Computed values

Compound	Space group	System	Method	Remark	Result
MoTa	-	(001)-oriented film, thickness ≈ 11 Å, indexed as {110} in the underlying cubic cell, Ti substituted for the outermost Ta	GGA-PBEsol	-	density of states within about 0.2 eV of the Fermi energy 1.103 states/eV per atom
LaPtAuSi2	-	(100) film, about 11 Å thick (on the ordered crystal's own axes), with Pd for the outermost Au	HISS+SOC	-	density of states within about 0.2 eV of the Fermi energy 0.335 states/eV per atom
tetragonal Al2GaY	P4/mmm	neutral Y self-interstitial (Y_i), pure-element reservoirs, 32-atom supercell	r2SCAN+SOC	-	E_form 0.7 eV
orthorhombic Co2Hf5Sb	Fmmm	Sc incorporated on the Hf sublattice (Sc_Hf) (3-fold site), 1-in-20 replacement	HSE	-	density of states within about 0.4 eV of the Fermi energy 0.673 states/eV per atom
cubic Co4LaCa	F-43m	neutral Ca-on-La antisite (Ca_La), pure-element reservoirs, 24-atom supercell	GGA-PBEsol	-	E_form 0.6 eV
tetragonal Nb4TiC4 (001) surface	I4/m	film 6.7 angstroms in thickness	HSE	-	computed E_gap 0.0 eV
tetragonal Zn2ZrSc (110) surface	P4/mmm	film 11.5 angstroms in thickness	r2SCAN+SOC	-	work function φ 3.9 eV
LiCeCu2P2	-	(11-20) film, about 8 Å thick, with Y for the outermost Ce	HSE	doubtful	electron affinity 3.5 eV
Ti3Mo	Imma	(110) surface, 6.8 Å film	PET-OMAD-S (machine-learned potential)	-	surface energy γ 1.9 J/m2
monoclinic Mo4MgCa3O16	C2	-	TM	doubtful	hole eff. mass (directional harmonic avg.) 3.519 m_e
MgScGa	F-43m	(110) surface, 9.0 Å film	DFT-LDA	doubtful: it includes the strain energy of another functional's geometry	surface energy γ 1.2 J/m2
VWGeSi3	P4mm	(110) surface, 9.0 Å film	GGA-PBEsol	-	work function φ 4.3 eV
W2Se3Te	-	2D slab	DFT-LDA	doubtful	electron affinity 5.2 eV
monoclinic AlInSe2 (001) surface	C2/c	film 7.4 angstroms in thickness	DFT-LDA	-	electron affinity 3.8 eV
ZnCd4S5	I-4	-	GGA-PBEsol	-	atomic volume 24 Å^3/atom
tetragonal ZnHg3Se4	I-42m	Tl incorporated on the Hg sublattice (Tl_Hg) (site 2 of 2), 1-in-12 replacement	BLYP+D3	doubtful: it includes the strain energy of another functional's geometry	substitution energy E_sub -0.3 eV